According to r²SCAN, Mo2SSe3 (space group P3m1) has a mean electron mass of 0.64 m_e.
At the r²SCAN+D3(BJ) level, Se (space group P3121) (+1% uniaxial strain along [11-20]) (remark: doubtful: it relaxed to a cell whose proportions differ from the given one's by over 8%) shows a mean electron mass of 0.22 m_e.
At the LAK level, AlBNAs (space group P3m1) shows a mean electron mass of 0.26 m_e.
At the rSCAN level, ScGaAl2O6 (space group Cm) shows a mean electron mass of 0.42 m_e.
According to LAK, Tl6SiGeF14 (space group Cmmm) has a mean electron mass of 0.49 m_e.
At the PBE+D3 level, Sn2Ge3SiN8 (space group C2) shows a mean electron mass of 0.18 m_e.
According to r²SCAN, TiSi3O8 (space group Fmm2) (remark: doubtful) has a mean electron mass of 6.64 m_e.
According to PBEsol+D3, MgSnO2 (space group P4mm) (at 6 GPa) has a mean electron mass of 0.41 m_e.